First-principles data

the gas-phase dissociative ionization e⁻ + BCl3(NMe3) → BCl2(NMe3)⁺ + Cl + 2 e⁻ by r²SCAN-D4//ωB97X-D3(BJ) (remark: not checked against measurements) => 0 K thermochemical threshold energy 10.07 eV
amorphous HfO2 with 6.7 OH per nm², reaction O-H* + HfCp(NMe2)3 → O-Hf(C5H5)(NMe2)2* + HNMe2 (HfCp(NMe2)3 = (cyclopentadienyl)tris(dimethylamido)hafnium) at a full inhibitor layer of ethanol (bound by EtOH + OH* → C2H5O* + H2O; 5.9 per nm²), 1.19 nm² cell by optB88-vdW//r²SCAN+rVV10 (remark: not checked against measurements; a surface atom is drawn up, over an unknown barrier; an unconfirmed saddle; one patch of a glass that a learned potential made) => saddle-point energy relative to the isolated reactants 1.41 eV, activation barrier from the adsorbed state 2.47 eV, ΔETS, inhibited minus uninhibited surface, each at its best site 3.14 eV
dissociation step *Si(CH3)3 → *Si(CH3)2 + *CH3 on the (110) facet of Mo by RPBE//rev-vdW-DF2 (remark: not checked against measurements) => reaction energy for separately adsorbed reactants and products -0.32 eV
CH3-terminated amorphous SiO2 (4.1 Si-CH3 nm⁻²), O atom (in C11H20O2; bonded to H and C; donating an H bond to O) of reacted 2,2,6,6-tetramethyl-3,5-heptanedione (enol) (turned into C12H23O2 (with CH3 from the slab, on Si)), coverage 0.34 per nm² by r²SCAN ΔSCF on r²SCAN+rVV10 geometries (remark: its lab check passed, but had no case like this; one small patch, and a learned potential made the glass; other products may be lower) => binding energy Eb of the oxygen 1s level with respect to the vacuum level of the surface without adsorbates (calibrated to one measured line) 537.32 eV, O 1s CLS relative to the substrate component -0.01 eV, O 1s XPS shift due to initial-state effects, measured from the substrate's own peak -0.03 eV, final-state contribution to the O 1s core-level shift relative to the substrate peak 0.02 eV
gaseous Ru(OAc)3, name: tris(acetato)ruthenium by r²SCAN-D4//ωB97X-D3(BJ) (remark: not checked against measurements) => ionisation energy (vertical) 7.82 eV, adiabatic ionisation potential (AIP) 7.60 eV, EA_v 1.28 eV, electron affinity (adiabatic) 1.52 eV, anion vertical detachment energy 1.78 eV
solid WF6, molecular crystal, space group Pnma, 4 formula units per primitive cell by r²SCAN+rVV10//rev-vdW-DF2 (remark: the same calculation in rev-vdW-DF2 missed its lab check on differences between like compounds; melting and decomposition are ignored; the volume may be wrong, to judge by measurements) => log₁₀(P_sat/Pa) at -150 °C -8.3, log₁₀(P_sat/Pa) at -100 °C -2.0, log₁₀(P_sat/Pa) at -50 °C 1.5, log₁₀(P_sat/Pa) at 25 °C 4.4, temperature for a sublimation pressure of 1 Torr 237 K
dissociation of SiIOCH(CH2N(CH3)2)(CH3)* into SiOCH(CH2N(CH3)2)(CH3)* and I* on Ni-terminated δ-Ni2Si(100) (cell axes b < a < c) by optB88-vdW//rev-vdW-DF2 (remark: not checked against measurements) => reaction energy for separately adsorbed reactants and products -0.39 eV
Cu (Fm-3m), Pb on Cu's site at the top of the slip by 1/2[1-10] on (110) by RPBE on r²SCAN geometries (remark: not checked against measurements) => ΔE_seg (site adjacent to the fault plane, nearest position, negative = segregation favored) -0.321 eV
4H-SiC(000-1) with single-bilayer steps and hydrogen passivation everywhere but the reaction site, reaction SiCl2(g) + CH3* → CH2(SiHCl2)* (insertion in a surface bond) at a surface Si atom at a step's edge, a neighbouring Si bears H, 2.62 nm² cell by transition-state theory on r²SCAN+rVV10 (remark: not checked against measurements) => log10 of the reaction rate per free site in s⁻¹ from the gas at 1 Torr and 1100 °C -3.3, log10 of the reaction rate per free site in s⁻¹ from the gas at 1 Torr and 1350 °C -2.4, log10 of the reaction rate per free site in s⁻¹ from the gas at 1 Torr and 1600 °C -1.8, base-10 logarithm of the rate constant (s⁻¹) at 1100 °C, with the adsorbed state as the initial state 5.4, base-10 logarithm of the rate constant (s⁻¹) at 1350 °C, with the adsorbed state as the initial state 6.5, base-10 logarithm of the rate constant (s⁻¹) at 1600 °C, with the adsorbed state as the initial state 7.3
the gas-phase dissociation AlMe2(NHMe) → AlMe2 + NHMe by r²SCAN-D4//ωB97X-D3(BJ) (remark: not checked against measurements) => 0 K bond dissociation energy 4.06 eV
clean RuAl(110) slab, surface Ru atom (bonded to H, 6 Al and 4 Ru, and to Si of the adsorbate; 0.1 Å above the adsorbate-free surface's top heavy atom; one of 4 alike) beside reacted Si2H6 (split into 2 × SiH (on Ru) and 4 × H (on Ru)), coverage 1.00 per nm² by RPBE ΔSCF on r²SCAN+rVV10 geometries (remark: its lab check passed, but had no case like this; other products may be lower) => Ru 3d5/2 CLS relative to the substrate component 0.36 eV
a-Si3N4 surface bearing 4.3 NH2 groups and 4.3 NH groups per nm², (cyclopentadienyl)tris(dimethylamido)hafnium adsorbed on a full inhibitor layer of acetic acid (bound by AcOH + NH2* → C2H3O2* + NH3; 4.3 per nm²), less one molecule per cell,, 1.16 nm² cell by r²SCAN+rVV10 (remark: not checked against measurements; one patch of a glass that a learned potential made; the slab has a lower form) => molecular adsorption energy, E(surface + molecule) − E(surface) − E(molecule) -0.94 eV
amorphous indium gallium zinc oxide with an atomic ratio of In:Ga:Zn = 1:2:1, O atom (neighbours Ga at 1.85 Å (which has 5 O), Ga at 1.86 Å (4 O), Zn at 1.90 Å (4 O)), defect-free, quenched sample 4, 1 eV broadening, energy scale calibrated to ZnO's measured peak by r²SCAN with half a core hole (remark: such values missed their lab check; a learned potential made the glass) => O K-edge XANES onset energy at σ = 0.25 Mb 532.81 eV, O K-edge absorption centroid position in the 528–548 eV window 539.55 eV, O K-edge NEXAFS peak position (1st of 3) 535.8 eV, position of the 2nd of 3 oxygen K-edge absorption peaks 537.9 eV, photon energy at the 3rd of 3 O K-edge absorption maxima 540.6 eV
an O vacancy with added 2 H near the interface of amorphous Al2O3 on amorphous InGaZnO4, 5.1 Å into the amorphous Al2O3 from interface 2 by DFT (r2SCAN) (remark: one site in one model; includes a wider rearrangement of the stack; a lower structure may be missing; the passivant doesn't stay bonded at the defect; an unsure charge correction; not checked against measurements) => ΔE of the passivation reaction with H2 molecules as reference, EF = midgap of a-InGaZnO4 (ΔE < 0 exothermic) -2.55 eV
C15 Be2Ta, r2SCAN structure by LAK => Fermi velocity averaged over the Fermi surface 4.35 ×10⁵ m/s
pristine InP(110), reaction Sb (adatom) + P (top layer) → Sb (top layer) + P (adatom) (incorporation of an adatom), 1.47 nm² cell by r²SCAN+rVV10 (remark: charges from the smooth valence density) => Bader charge of the Sb atom (as an adatom) 0.03 e
gas-phase dissociative electron attachment e⁻ + SiH3(CH2tBu) → SiH2(CH2tBu)⁻ + H by ωB97M-V//ωB97X-D3(BJ) (remark: not checked against measurements) => 0 K thermochemical threshold energy 2.62 eV
gaseous OsMe, name: methylosmium by ωB97M-V//ωB97X-D3(BJ) (remark: not checked against measurements) => ionisation energy (vertical) 7.81 eV, adiabatic ionisation potential (AIP) 7.84 eV, EA_v 0.93 eV
the reaction BC* → B* + C* on Ni/Si-terminated NiSi(111) by r²SCAN+rVV10//rev-vdW-DF2 (remark: not checked against measurements; the surface itself rearranges) => reaction energy for separately adsorbed reactants and products -0.04 eV
a single Rh adatom on bare TiN(111), ending in Ti by rev-vdW-DF2 (remark: the program warned about an electronic state) => adatom–Ti bond length (shortest) at the lowest-barrier diffusion transition state 2.34 Å, saddle-point height over the outermost atom of the clean surface, lowest-energy hopping path 1.82 Å, Bader charge at the saddle point for the most favorable hop -1.09 e, Hirshfeld spin moment (absolute value) of the diffusing adatom at the top of the lowest hopping barrier 0.04 μ_B
interstitial O2 in a-InGaZnO with In:Ga:Zn = 2:3:1, at a site beside a void where it rests at charge 0 as a triplet O2 molecule, with O bonded to no metal, and O bonded to no metal by HISS (remark: a learned potential made the glass; not checked against measurements, and a related check on crystals missed; one site in one model; includes a lasting rearrangement of the glass) => effective U of the defect 0.09 eV
a-InZnO (In:Zn = 1:5), O atom (bonded to 1 In and 3 Zn; 2.47 Å from the defect) at interstitial H (charge +1; as a hydroxyl; nearest metals Zn at 2.4 Å, Zn at 2.4 Å, Zn at 2.6 Å, Zn at 2.7 Å and Zn at 2.7 Å) by HSE06 on r²SCAN geometries (remark: such values missed their lab check; a learned potential made the glass) => ¹⁷O quadrupole coupling C_Q (eQV_zz/h) 3.09 MHz
reaction of SiBr4 with Si2H6 to form SiH3SiBr3 and SiH3Br in the gas phase by ωB97X-D3(BJ) => Si-Si distance (new bond in the first product) 2.31 Å, Si-Si Mayer bond order (new bond in the first product) 0.94, Hirshfeld (stockholder) charge on the silicon atom at the site of reaction in the first product 0.19 e, d(Si–Br) of the new bond in the second product 2.21 Å, Mayer bond order of the new Si-Br bond in the second product 1.13, Si Hirshfeld charge (product 2) 0.31 e
Ag2Si2Sr (I4/mmm, #139), averaged over orientations, single crystal with fully diffuse surfaces by PBEsol + a Boltzmann size-effect model (remark: not checked against measurements; its bulk resistivity comes from a calculation that missed its lab check) => line resistivity at 295 K (5 nm CD, aspect ratio 1) 39.3 uOhm cm, line resistivity at 295 K (10 nm CD, aspect ratio 1) 24.4 uOhm cm, line resistivity at 295 K (20 nm CD, aspect ratio 1) 16.7 uOhm cm, line resistivity at 295 K (50 nm CD, aspect ratio 1) 12.2 uOhm cm
Al_Hf + V_O complex at the (010)-plane 180° domain wall in Pca2₁ orthorhombic Hf0.5Zr0.5O2, with the tetragonal pattern reversed and the polar layers in register, which is locally Pbca, cations ordered in planes that alternate along c, charge +1, defect at (0, 0, 0) and (0.25, -0.25, 0.25) of the non-polar parent's cell, 3-fold O site, one defect per 53 Å² of wall by r²SCAN+rVV10 (remark: not checked against measurements; uncorrected for its images' field, which can attract the wall) => Eb to the domain wall (positive if attractive) -0.002 eV, unsigned energy difference of the defect between the two domains 0.000 eV
supported Ni_2 cluster on 1L SnS2 (1T polytype), lowest form found, including any reaction with the surface by rev-vdW-DF2 (remark: the same calculation in r2SCAN+rVV10 missed its lab check; an atom lies within the surface; it reacts with the surface, and a lower structure may well be missing; the program warned about an electronic state) => Eb/n relative to isolated gas-phase atoms (positive = bound) 4.46 eV
fragmentation of a free CuO molecule into Cu⁺ + O⁻ by inelastic electron scattering by ωB97M-V//ωB97X-D3(BJ) (remark: not checked against measurements) => 0 K thermochemical threshold energy 9.07 eV
polar Pca2₁ Hf0.5Zr0.5O2 containing Al on 6.25% of cation sites together with compensating O-site vacancies on 1.56% of O sites, (001) film at +2% biaxial strain, one quasi-random Hf15Zr15Al2O63 cell by r²SCAN+rVV10 (remark: not checked against measurements) => a 5.345 Å, unit-cell parameter b 5.119 Å, c-axis length 4.996 Å
pristine Si-terminated (001) surface of C11b WSi2, cut with its top layer 1.32 Å above the next (Si) layer, primitive surface cell by PBEsol with spin–orbit coupling + Boltzmann transport (remark: the same calculation in r2SCAN missed its lab check on pure metals) => non-specularity 1 − p of electron scattering (0 if specular) 0.031, slope of film resistivity versus inverse thickness per surface, thick-film limit 1.73 μΩ cm nm, diffuse scattering fraction 1 - p before relaxation (0 for specular scattering) 0.023, Δρ·d per surface, thick-film limit, p = 0 55.48 μΩ cm nm
H-covered Si(001)-2×1, strained by −3.0% in its plane, reaction Si2H6(g) + H* → SiH3* + SiH4(g) (exchange with a surface group; the molecule's Si atom gives one of its own H atoms to the leaving group, and takes the surface's) at a surface Si atom, 2.22 nm² cell by transition-state theory on RPBE//r²SCAN+rVV10 (remark: not checked against measurements) => log10 of the reaction rate per free site in s⁻¹ from the gas at 1 Torr and 400 °C -12.4, log10 of the reaction rate per free site in s⁻¹ from the gas at 1 Torr and 600 °C -8.9, log10 of the reaction rate per free site in s⁻¹ from the gas at 1 Torr and 800 °C -6.7, log10 of the reaction rate per free site in s⁻¹ from the gas at 1 Torr and 1000 °C -5.1
amorphous AlN, one H2 molecule, at one cell's lowest site, centred 1.98 Å from the nearest atom of the undisturbed glass, closest contact H to Al 1.95 Å, at rest by r²SCAN+rVV10 (remark: a learned potential made the glass; for the intact gas, which may also react with the glass) => highest harmonic vibrational wavenumber of the guest in the rigid glass 4010 cm⁻¹, 2nd highest harmonic normal-mode frequency of the gas species with the glass network fixed 1020 cm⁻¹, ω_harm of the guest (3rd highest mode, fixed host) 750 cm⁻¹, 4th highest guest harmonic frequency in the frozen-host approximation 550 cm⁻¹, 5th highest guest harmonic frequency in the frozen-host approximation 530 cm⁻¹, 6th highest guest harmonic frequency in the frozen-host approximation 350 cm⁻¹
bare cubic TaN(100), distorted, I atom (bonded to Ta of the surface) of reacted SiH2I2 (split into H2ISi (on Ta) and I (on Ta)), coverage 0.65 per nm² by r²SCAN on r²SCAN+rVV10 geometries (remark: the thin slab distorts; the surface is metastable, as it has a lower form; other products may be lower) => ground-state partial charge on I from Bader analysis -0.56 e, atoms-in-molecules (AIM) charge on I with the core vacancy present and its charge counted 0.02 e, change in adsorbate Bader electron population from the ground state to the core-hole state (overestimates electron transfer) 0.48